Calculated properties

Formula, Case, Theory, Remark, Thermodynamic transition level ε(+1/0) relative to the β-Ga2O3 VBM [eV], Thermodynamic transition level ε(0/-1) relative to the β-Ga2O3 VBM [eV]
N on O's site near the interface of amorphous SiO2 on β-Ga2O3(-201), 3.1 Å into the β-Ga2O3 from interface 1, r²SCAN, one site in one model; the same calculation in HSE06 missed its lab check, 0.35, 0.94